Computed values

| formula | system | method | remark | result |
|---|---|---|---|---|
| bulk InP (F-43m) in which 1.56% of the indium sites are occupied by calcium (impurity density 3.1×10²⁰ cm⁻³) | neutral dopants in a periodic supercell, undoped r2SCAN+rVV10 lattice parameters | r2SCAN | not checked against measurements | mean lattice strain Δa/a on cell relaxation 0.128 %; solute lattice expansion coefficient (linear strain per solute number density) 4.16 Å³; calculated ΔEg from dopant-induced strain only -0.022 eV |
| wet-etch step in which aqueous F⁻ breaks the Mo-N bond of MoO2(OH)-NHMoO2OH (a surface cluster model of surface-oxidized molybdenum nitride) | explicit solvation by 3 further H2O, 1 mol dm⁻³ etchant, mechanism in which the metal first coordinates the new ligand | r²SCAN-D4/SMD//B3LYP-D4 | this method missed its lab check; includes the metal's uptake of water; the metal may hold too few waters; forms with a further bridge, which can be much lower, were left out | Gibbs free energy of the reactant complex relative to the separated reactants at 25 °C -31.7 kJ mol⁻¹; G(TS1) − G(separated reactants) for Mo–F bond formation with H transfer at 25 °C -34.1 kJ mol⁻¹; ΔG(separated reactants → intermediate) at 25 °C, with the bond still intact and a new ligand other than water on the metal -64.2 kJ mol⁻¹; Gibbs energy at 25 °C of the second transition state, where the molybdenum–nitrogen bond breaks, referenced to infinitely separated reactants -48.2 kJ mol⁻¹; G(product complex) − G(separated reactants) at 25 °C -107.3 kJ mol⁻¹ |